First-principles data

DFT-HSE06 predicts that the complex formed by the N vacancy and Ga-site Sc in GaN (charge -1, spin 1, about Cs symmetry) (remark: the ground state is unsure) has a net spin on all the Ga atoms of 0.94 electrons, a net spin on all the N atoms of 0.58 electrons and a net spin on all the Sc atoms of 0.48 electrons.